Computed values

Within r²SCAN, orthorhombic strontium manganese hydride (SrMn₂H₆) (Imma) is found to have a net moment of 0.00 μB per atom.
Within r2SCAN+rVV10, scheelite LuNbO₄ is found to have a net moment of 0.00 μB per atom.
Within r2SCAN+rVV10, orthorhombic chromium niobium oxide (CrNbO₄) (Pnc2) is found to have a net moment of 0.50 μB per atom.
rhombohedral cesium bismuth fluoride (CsBiF₆) (R-3) was studied in GGA-PBE, where its net moment equals 0.00 μB per atom.
Within r2SCAN+rVV10, NaAg3I4 (P-43m) is found to have a net moment of 0.00 μB per atom.
LiMoO3 (Cc) was studied in r2SCAN+U (remark: the magnetic order is undecided), where its net moment equals 0.00 μB per atom.
Within r2SCAN+D4, La2BiI5 (C2/m) is found to have a net moment of 0.00 μB per atom.
Within r²SCAN, MgCo2Ni2Ga3 (P4/mmm) is found to have a net moment of 0.00 μB per atom.